Calculated properties

AgCu [P4/mmm], uniaxial strain ε = -2% along [100] by DFT-PBEsol → theoretical energy gap 0.0 eV
C$_4$H$_6$Cl$_{10}$Si$_4$ [P$\bar{1}$], at 4 GPa by DD-RSH-CAM → theoretical energy gap 7.8 eV
Cu$_2$MgSSiTe$_3$ [Pc] by DFT-r2SCAN → theoretical energy gap 1.2 eV
scandium trifluoride [Pm$\bar{3}$m], uniaxial strain ε = -2% along [110] by WC → theoretical energy gap 6.2 eV
C10H8Br2Cl2Sb2Pt [P-1] by rev-vdW-DF2 → theoretical energy gap 0.4 eV
C$_8$H$_4$N$_2$ [P2$_1$/c], at 4.5 GPa by evGW@r²SCAN → theoretical energy gap 5.4 eV
Al$_3$LaPd$_4$ [R$\bar{3}$m] by DFT-HSE06 → theoretical energy gap 0.0 eV
Fe$_3$Ni$_2$Pd$_2$Pt [Amm2], (010) plane strained biaxially by +1%, remaining dimensions unchanged by DFT-PBEsol → theoretical energy gap 0.0 eV
Hf$_2$NbS$_{10}$Zr$_2$ [P3m1], at 1 GPa by OFR2 → theoretical energy gap 0.0 eV
AlAsHf$_2$Ni$_2$ [I$\bar{4}$2d], uniaxial strain ε = +2% along [001] by evGW@r²SCAN → theoretical energy gap 1.1 eV
HfOSe [P4/nmm], -1.5% biaxial strain in the (110) plane by DFT-HSE06 → theoretical energy gap 1.5 eV
MoS$_6$V$_2$ [P$\bar{6}$m2] by sX-LDA → theoretical energy gap 0.0 eV
BiS$_3$Sc [R3c], +1% (0001) biaxial strain by B3LYP → theoretical energy gap 2.9 eV
As$_4$Ga$_5$In$_2$P$_3$ [R3m], at 3 GPa by DFT (LDA) → theoretical energy gap 0.3 eV
MnFe3Pd3Ni [Pmm2], +0.8% biaxial strain in the (001) plane by DFT-r2SCAN → theoretical energy gap 0.0 eV
Cu$_2$S$_2$Se$_2$SnZn [C2] by DFT-HSE06 → theoretical energy gap 0.9 eV
AuPO2 [Pm] by B3PW91 → theoretical energy gap 1.3 eV
Cl$_6$CuNiRb$_2$ [P$\bar{3}$m1] by PBEsol+SOC → theoretical energy gap 0.0 eV
hexagonal lanthana, +3.6% shear, axes [0001] and [1$\bar{1}$00] by DD-PBE0 → theoretical energy gap 5.7 eV [measured: unstrained La2O3 (P-3m1): band gap = 6.0 eV (approximate)]
In$_2$Sb$_2$Se$_3$Te$_3$ [R3m] by rev-vdW-DF2 (remark: doubtful: the gap is so narrow that the bands may be crossed or inverted) → theoretical energy gap 0.1 eV
MgRu$_2$Ta [P4/mmm] by HISS+SOC → theoretical energy gap 0.0 eV
C$_3$MoTaTi [P3m1], uniaxial strain ε = -3% along [0001] by HSEsol → theoretical energy gap 0.0 eV
C$_4$H$_{10}$Se [P2$_1$] by HSE06+D3(BJ) → theoretical energy gap 4.8 eV
CCd$_3$N$_2$Ti$_9$ [P$\bar{3}$m1] by HSEsol → theoretical energy gap 0.0 eV